DFT results

| formula | case | method | remark | lowest-energy charge state over the entire GaAs bandgap [e] |
|---|---|---|---|---|
| interstitial O close to the interface of Al2O3 on the Ga-terminated (001) surface of GaAs | 2.4 Å into the GaAs from interface 2, the lower cation-terminated (001) face of GaAs against Al2O3, bonded to 1 As + 1 Ga at charge 0, bonded to 4 Ga at charge -2 | r2SCAN meta-GGA | one site in one model; shallow levels aren't counted | 0.00 |